Computed values

According to DFT (r2SCAN), In2TiGe [P21/c, no. 14] has a density of 6.76 g/cm³, a cohesive energy of 3.64 eV/atom and a states at Fermi level of 0.43 per eV per atom. According to DFT (r2SCAN), Co12Sc2P7 [P-6, no. 174] has a density of 7.08 g/cm³, an energy above competing phases of 1 meV/atom, a cohesive energy of 4.95 eV/atom and a states at Fermi level of 0.36 per eV per atom. At the r²SCAN+rVV10 level, Zn3Hg2Te5 [P3221, no. 154] shows a density of 7.46 g/cm³, an energy above competing phases of 101 meV/atom and a cohesive energy of 2.19 eV/atom. At the DFT (r2SCAN) level, Ni2Li6RbN3 [R-3m, no. 166] shows a density of 3.32 g/cm³ and a cohesive energy of 3.16 eV/atom. According to r²SCAN+rVV10, La2Te2O12S2 [P21/c, no. 14] has a density of 5.03 g/cm³, an energy above competing phases of 22 meV/atom and a cohesive energy of 5.14 eV/atom. At the optB86b-vdW level, RuAg3S8 [P1, no. 1] shows a density of 4.74 g/cm³, an energy above competing phases of 195 meV/atom and a states at Fermi level of 0.23 per eV per atom. At the DFT (r2SCAN) level, RuMn3Si [R3m, no. 160] shows a density of 7.33 g/cm³, an energy above competing phases of 78 meV/atom, a cohesive energy of 4.42 eV/atom and a states at Fermi level of 0.61 per eV per atom. According to DFT (r2SCAN), Co3FeSmB [P6/mmm, no. 191] has a density of 8.49 g/cm³, an energy above competing phases of 83 meV/atom and a states at Fermi level of 0.75 per eV per atom. According to r²SCAN+rVV10, Cu5Se3 [P21212, no. 18] has a density of 6.96 g/cm³, an energy above competing phases of 27 meV/atom, a cohesive energy of 3.74 eV/atom and a states at Fermi level of 0.70 per eV per atom. At the DFT (r2SCAN) level, AuTlSe [Cmcm, no. 63] shows a density of 8.97 g/cm³, an energy above competing phases of 30 meV/atom and a cohesive energy of 2.97 eV/atom. According to DFT (r2SCAN), FePtTe3 [Pc] has a density of 7.57 g/cm³, an energy above competing phases of 114 meV/atom and a cohesive energy of 3.63 eV/atom. At the DFT (r2SCAN) level, CuThSbSe [P21/c, no. 14] shows a density of 8.77 g/cm³, an energy above competing phases of 66 meV/atom, a cohesive energy of 4.78 eV/atom and a states at Fermi level of 0.02 per eV per atom. At the r²SCAN+rVV10 level, Ag3Sc2Sb3 [R-3m, no. 166] shows a density of 7.23 g/cm³, an energy above competing phases of 109 meV/atom, a cohesive energy of 3.75 eV/atom and a states at Fermi level of 0.13 per eV per atom. According to DFT (r2SCAN), GaInFeYN4 [R3m, no. 160] has a density of 5.95 g/cm³, an energy above competing phases of 163 meV/atom and a cohesive energy of 4.70 eV/atom. At the r²SCAN+U level, MnSO4F [C2/c, no. 15] shows a density of 3.40 g/cm³. According to DFT (r2SCAN), PdCoGe [P-62m, no. 189] has a density of 9.61 g/cm³, an energy above competing phases of 80 meV/atom, a cohesive energy of 4.45 eV/atom and a states at Fermi level of 0.40 per eV per atom.